Computed values

At the optB88-vdW//rev-vdW-DF2 level, the reaction Ru(EtCp)(dmpd)* → Ru(dmpd)* + (EtCp)* on Ru(0001) precovered with 5.0 H per nm² (1.59 nm² cell, dmpd: 2,4-dimethylpentadienyl) (remark: the same calculation in rev-vdW-DF2 missed its lab check on clean surfaces' barriers; the search may have missed a lower arrangement of the layer; DFT didn't follow the whole path; the saddle is mainly another motion than the bond's breaking; the clean surface's value is doubtful) shows a transition-state destabilisation relative to the clean surface, both energies referenced to the gas (positive = less stable) of 0.20 eV.
At the DFT (r2SCAN) level, a substitutional yttrium impurity at the zirconium site paired with an oxygen monovacancy in HfZrO<sub>4</sub> (Pc) (+1 charge state, polar o-phase, Hf and Zr ordered on alternate (001) planes, O site with O–Zr = 2.04–2.16 Å (×2) and O–Hf = 2.13 Å (×1)) (remark: such values missed their lab check, which had only other elements; the frozen core may make Hf's shifts 10 to 20% too large) shows a defect-induced change in the 4f binding energy of one hafnium atom 3.1 Å from the center of the defect (initial-state model, relative to the perfect crystal) of 0.22 eV and a defect-induced change in the 4f binding energy of one hafnium atom 5.4 Å from the center of the defect (initial-state model, relative to the perfect crystal) of 0.37 eV.
According to r²SCAN+rVV10, AlN (wurtzite), B content 4.17% and La content 4.17% of cation sites (zero stress, one Al<sub>44</sub>B<sub>2</sub>La<sub>2</sub>N<sub>48</sub> special quasirandom structure (SQS), single-domain) (remark: this method missed its lab check) has a piezoelectric strain constant d<sub>33</sub> of 5.7 pm/V, a piezoelectric strain constant d<sub>31</sub> of -2.3 pm/V, a piezoelectric strain constant d<sub>15</sub> of -3.6 pm/V and an effective d33,f of a film clamped by its substrate, along c of 4.30 pm/V.
At the rev-vdW-DF2 level, the reaction Sc(Me-amd)Cp2* + H* → ScCp2* + HMe-amd* on Al/Sc-terminated Al3Sc(111) (HMe-amd: N,N'-dimethylacetamidine, Me-amd: N,N'-dimethylacetamidinate) (remark: this method missed its lab check; only an estimate, as no saddle converged) shows an activation energy E<sub>a</sub> (reference: reactants adsorbed separately) of 2.56 eV.
At the B3LYP-D4/C-PCM level, the first transition state in the aqueous oxidation of the Si-Si bond of Si(OH)3-SiH3 (a cluster model of silicon) by H2O2 (no further explicit waters, etchant at 1 mol/L, multistep oxidation; at this point: Si-O forms and H transfer) shows a Si–Si(leaving group) distance of 2.329 angstrom, an imaginary frequency magnitude of 315 cm-1, an internuclear distance of the nascent Si–O bond of 2.201 angstrom and an entering group–reaction centre–leaving group angle of 78 deg.
At the ωB97M-V//ωB97X-D3(BJ) level, gaseous Si(iBu)F3 (name: trifluoro(isobutyl)silane) shows a cation relaxation energy (E<sub>relaxed</sub> − E<sub>neutral</sub> geometry) of -0.98 eV.
According to r²SCAN+rVV10, the ligand transfer F* + AlCl2(CH3) → Cl* + AlFCl(CH3), which hands Cl to a top Ga atom (originally bonded to 3 F and 2 O) on fluorinated β-Ga<sub>2</sub>O<sub>3</sub> (010) surface with an F coverage of 11.6 nm⁻² (periodic surface cell, 1.37 nm² in area) (remark: the surface is metastable, as it has a lower form) has a chlorine-gallium distance in the transition-state geometry, for the bond that forms of 2.22 angstrom, an aluminum-fluorine distance in the transition-state geometry, for the bond that forms of 2.30 angstrom, a r(Al-Cl) at the TS, bond broken of 2.48 angstrom, a F-Ga interatomic distance at the saddle point, shorter of two bonds the reaction breaks of 2.02 angstrom, a F–Ga distance at the saddle point, longer of two bonds broken by the reaction of 2.13 angstrom and a lower bound on the imaginary-mode wavenumber of the transition state of 98 cm-1.
According to r²SCAN+rVV10, the reaction Hf(SCH3)* + 3 Cl* → Hf vacancy + HfCl3(SCH3)(g) at a top Hf atom (originally bonded to 4 O and 3 Cl) on chlorinated monoclinic HfO2(-111), with 9.2 Cl per nm² (1.31 nm² cell) (remark: not checked against measurements; includes the strain of a crowded layer; may include a rearrangement of the surface) has an energy to desorb the etch product of 2.07 eV.
According to PBE0-D3(BJ)//ωB97X-D3(BJ), the gas-phase ion-pair formation e⁻ + GeHI → GeI⁺ + H⁻ + e⁻ (remark: not checked against measurements) has a thermodynamic threshold (T = 0 K) of 9.30 eV.
At the HSE06 on r²SCAN+rVV10 geometries level, Ce-substituted Pca2₁ ZrO<sub>2</sub>, 6.25% of cation sites (biaxially strained (0%) (001) film, single Zr<sub>30</sub>Ce<sub>2</sub>O<sub>64</sub> SQS, coherent polarization reversal through the tetragonal structure) (remark: not checked against measurements) shows a polarization switching barrier of 33.6 meV per formula unit.
At the hybrid DFT (HSE06) level, a substitutional aluminum dopant paired with the carbon interstitial in c-Si (minimum-energy configuration at every charge state) shows a thermodynamic transition level ε(0/-1) relative to the valence band maximum at a hydrostatic volumetric strain of -1.5% of 0.785 eV, a thermodynamic transition level ε(0/-1) relative to the valence band maximum at a hydrostatic volumetric strain of +1.5% of 0.777 eV, a thermodynamic transition level 0/-1 above the valence band edge for -2% biaxial strain on (001), in the most stable defect orientation of 0.626 eV, a thermodynamic transition level 0/-1 above the valence band edge for +2% biaxial strain on (001), in the most stable defect orientation of 0.573 eV, an ε(0/-1) − E<sub>VBM</sub> for the lowest-energy orientation under [110] uniaxial stress at -1% strain of 0.713 eV and an ε(0/-1) − E<sub>VBM</sub> for the lowest-energy orientation under [110] uniaxial stress at +1% strain of 0.696 eV.
At the PBE0-D3(BJ)//ωB97X-D3(BJ) level, dissociative attachment of an electron to an isolated Mg(C3H5) molecule to give the allyl anion and atomic magnesium (remark: not checked against measurements) shows a thermodynamic threshold (T = 0 K) of 0.24 eV.